Computed values

With r²SCAN+rVV10//rev-vdW-DF2, we obtain for the reaction Ru(dmbd)(CO)3* → Ru(CH3C(CH)C(CH2)CH3)(CO)3* + H* on Ru(10-15) precovered with 11.8 H per nm² (1.69 nm² cell, dmbd: 2,3-dimethylbutadiene) (remark: the same calculation in rev-vdW-DF2 missed its lab check on clean surfaces' barriers; an adsorbed state may be short-lived; it may split as it lands) a reaction barrier measured from the adsorbed reactant of 0.88 eV.
With r²SCAN + T-matrix, we obtain for Ni on Si's site in diamond cubic Si (space group Fd-3m) (charge -1, 1 unpaired electron) (remark: not checked against measurements; leaves out scattering by the defect's spin or reorientation; rough, as its electronic state depends on the k-points; sensitive to a small gap between the defect's levels) a ν$_{res}$, lowest resonant scattering frequency of phonons, sharp or broad, from phase shifts of 2.1 THz.
Calculations on S diffusing interstitially in TaC (space group No. 225) (S replacing C at rest, the C atom kicked out, gas reference H$_{2}$S and H$_{2}$ at 1 bar each, dilute, no compounds formed) with r²SCAN + harmonic transition-state theory (remark: not checked against measurements; the small cell strains the interstitial, raising its energy; the small cell strains the saddle, raising its energy) yield a common logarithm of the permeability coefficient in atoms per metre per second at 100 °C of -118.5, a common logarithm of the permeability coefficient in atoms per metre per second at 400 °C of -56.9 and a common logarithm of the permeability coefficient in atoms per metre per second at 800 °C of -28.3.
With DD-r²SCAN, we obtain for substitutional Au on the Ga site (Au$_{\mathrm{Ga}}$) in β-Ga$_{2}$O$_{3}$ (space group No. 12) (on Ga bonded to 6 O at 2.00 Å on average, magnetization 0 μB per cell at charge 0 and 1 μB per cell at charge -1) (remark: such values missed their lab check) a ΔE$_{rel}$ at q = 0, initial geometry q = -1 of 1.41 eV, a Huang–Rhys factor in charge state 0, starting from the geometry of charge state -1 of 30, an effective phonon frequency ħΩ for charge state 0 in the 0/-1 configuration coordinate diagram of 42 meV, a ΔE$_{rel}$ at q = -1, initial geometry q = 0 of 1.48 eV, a Huang–Rhys factor in charge state -1, starting from the geometry of charge state 0 of 36 and an effective phonon frequency ħΩ for charge state -1 in the 0/-1 configuration coordinate diagram of 36 meV.